Compound & Space group & Functional & Result \\
\hline
CsRbTcF6 & P-31c, No. 163 & r2SCAN shifted to the HSE06 gap & long-wavelength refractive index 1.46; high-frequency relative permittivity 2.13; real part of the complex refractive index at 589 nm 1.47; zero-frequency electronic birefringence Δn(0) 0.013; Δn(589 nm) 0.014; Abbe number 64 \\
3R-MoSeS & - & r2SCAN+rVV10 shifted to the HSE06 gap & long-wavelength refractive index 3.55; high-frequency relative permittivity 12.6; real part of the complex refractive index at 589 nm 4.44; zero-frequency electronic birefringence Δn(0) 0.768; Δn(589 nm) 1.571; direct absorption edge (α = 1 μm⁻¹) 2.01 eV \\
Mg$_{3}$Mn$_{4}$O$_{7}$ & Immm & r2SCAN+U shifted to the HSE06 gap & long-wavelength refractive index 1.94; high-frequency relative permittivity 3.74; real part of the complex refractive index at 589 nm 1.98; zero-frequency electronic birefringence Δn(0) 0.008; Δn(589 nm) 0.009; Abbe number 33 \\
SrLaReN$_{4}$ & P2$_{1}$/m & r2SCAN shifted to the HSE06 gap & long-wavelength refractive index 2.37; high-frequency relative permittivity 5.63; real part of the complex refractive index at 589 nm 2.49; zero-frequency electronic birefringence Δn(0) 0.122; Δn(589 nm) 0.139; Abbe number 15 \\